Computed values

According to r2SCAN with HSE06 band edges, a Mn substitutional on vanadium (Mn_{V}) in monoclinic vanadium pentoxide (Cc, #9) (under growth conditions most conducive to the defect, on the 4a site at (0, 0.13, 0)) has an energy of defect formation with the Fermi level at the gap centre of 1.59 eV.
At the HSE06 level, a vacancy–F defect pair (V_{Al}–F_{O}) in rhombohedral perovskite lanthanum aluminate (remark: a level of F_O–v_Al may be missing; shallow levels aren't counted) shows a lowest stable charge state of -2 e.
At the r²SCAN level, orthorhombic lithium hydrogen selenite (P212121, #19) (at 300 kelvin) shows a 100 × τ_4ph⁻¹/τ_total⁻¹ for heat-carrying modes of 14 and a percent of lattice heat conduction due to interband phonon tunneling of 19.
According to r²SCAN, tetragonal CaIrN (P42/mmc, #131) has a magnitude of the Ir quadrupole coupling constant of 1134 MHz and a highest nuclear quadrupole resonance frequency of iridium of 568 MHz.
According to r²SCAN, orthorhombic ScIrAl2 (Cmcm, #63) has a magnitude of the Ir quadrupole coupling constant of 153 MHz and a highest nuclear quadrupole resonance frequency of iridium of 76.4 MHz.
At the r²SCAN level, MgHfPt2Al2 (P-3m1) shows a magnitude of the Hf quadrupole coupling constant of 568 MHz, a highest nuclear quadrupole resonance frequency of hafnium of 122 MHz, an EFG tensor eigenvalue V_zz for Pt of 31.3 ×10²¹ V/m² and a Pt quadrupolar asymmetry parameter η_Q of 0.00.
At the r²SCAN level, trigonal MgInGaF6 (P312, #149) shows a per-axis rms displacement of Mg atoms from equilibrium at 298 K of 0.117 Å, a per-axis rms displacement of In atoms from equilibrium at 298 K of 0.180 Å, a per-axis rms displacement of Ga atoms from equilibrium at 298 K of 0.111 Å and a per-axis rms displacement of F atoms from equilibrium at 298 K of 0.139 Å.
At the r²SCAN level, KNiIO6 (P312) shows a per-axis rms displacement of K atoms from equilibrium at 0 K of 0.061 Å, a per-axis rms displacement of Ni atoms from equilibrium at 0 K of 0.035 Å, a per-axis rms displacement of I atoms from equilibrium at 0 K of 0.030 Å and a per-axis rms displacement of O atoms from equilibrium at 0 K of 0.055 Å.
At the r²SCAN level, the 193Ir Mössbauer spectrum of tetragonal CaZrNbIr2 (I-4m2, #119) shows a nuclear quadrupole splitting of Ir of -3.82 mm/s, an EFG tensor eigenvalue V_zz for Ir of -24.3 ×10²¹ V/m² and an Ir quadrupolar asymmetry parameter η_Q of 0.33.
At the r²SCAN level, tetragonal Hf2Pt2Au (P4/mbm, #127) shows an EFG tensor eigenvalue V_zz for Au of 27.3 ×10²¹ V/m², an Au quadrupolar asymmetry parameter η_Q of 0.00, a magnitude of the Au quadrupole coupling constant of 361 MHz and a highest nuclear quadrupole resonance frequency of gold of 180 MHz.
According to r2SCAN with HSE06 band edges, F on O's site in Ca2Al2Hf2O9 (Pbcn) (site 8d at 0.01 0.23 0.93, in the growth that favours it most) (remark: further charges may be stable) has an energy of defect formation with the Fermi level at the gap centre of -0.25 eV.
At the r2SCAN + spin-orbit coupling level, orthorhombic VRhIrPt (Pmmm, #47) shows an orbital magnetic moment of rhodium with spins along the a axis of 0.014 Bohr magnetons, an orbital magnetic moment of iridium with spins along the a axis of 0.042 Bohr magnetons, an orbital magnetic moment of platinum with spins along the a axis of 0.018 Bohr magnetons, an orbital magnetic moment of vanadium with spins along c of -0.018 Bohr magnetons and an orbital magnetic moment of rhodium with spins along c of 0.019 Bohr magnetons.
At the r2SCAN+U shifted to the HSE06 gap level, Co2CrO5 (C2/c) shows an absorption coefficient at 589 nm from direct transitions of 35 per μm.
According to r2SCAN+rVV10 with HSE06 band edges, P213 PdGa(110) on R3m GeTe(11-20) (remark: this method failed a lab check: a barrier's change between two metals on one substrate) has a p-type SBH of -0.19 eV.
At the r2SCAN+rVV10 level, GaAsSeS3 (P1) shows a per-axis rms displacement of Ga atoms from equilibrium at 0 K of 0.046 Å, a per-axis rms displacement of As atoms from equilibrium at 0 K of 0.041 Å, a per-axis rms displacement of Se atoms from equilibrium at 0 K of 0.048 Å and a per-axis rms displacement of S atoms from equilibrium at 0 K of 0.057 Å.
According to r2SCAN + spin-orbit coupling, monoclinic VSeBr (C2/m, #12) has a m_orb(Se) for M ∥ b of 0.010 Bohr magnetons and an orbital magnetic moment of selenium with spins along [0.02 0 1] of 0.006 Bohr magnetons.
According to r2SCAN+rVV10, amorphous Sb21Se60Te19 has an average coordination number of 2.325.
According to r2SCAN with HSE06 band edges, N vacancy in Hf2ON2 (P1) (site 1a at 0.74 0.49 0.95, in the growth that favours it most) has an E_form at the VBM (q = +1) of 0.04 eV.
According to DD-RSH-CAM, a Sb-site vacancy (V_{Sb}) in tetragonal Hf2ZrPt4Sb4 (I-42m, #121) (on the 4e position, fractional coordinates 0, 0, 0.27) has a donor level (0/1+) above E_v of 0.27 eV, a donor level (0/1+) below E_c of 1.01 eV, an acceptor level (1-/0) above E_v of 0.49 eV and an acceptor level (1-/0) below E_c of 0.80 eV.
At the HSE06 level, rhombohedral Li2MnRh3O8 (R-3m, #166) shows a calculated bandgap energy of 0.47 eV.
At the r²SCAN level, Ta6FeAl (Pm-3) shows a mean spins by Hirshfeld partitioning (Fe) of 2.13 μB.
At the r²SCAN level, tetragonal CoAuAl2 (P4/mmm, #123) shows an EFG tensor eigenvalue V_zz for Au of -12.1 ×10²¹ V/m² and an Au quadrupolar asymmetry parameter η_Q of 0.00.
At the HSE06 level, cubic K4Al3Si3O12 (P-43n, #218) shows a calculated minimum direct band gap of 0.91 eV.
According to r2SCAN+rVV10, monoclinic gold(III) selenide (C2/c, #15) has an EFG tensor eigenvalue V_zz for Au of 22.7 ×10²¹ V/m², an Au quadrupolar asymmetry parameter η_Q of 0.37, a magnitude of the Au quadrupole coupling constant of 300 MHz and a highest nuclear quadrupole resonance frequency of gold of 153 MHz.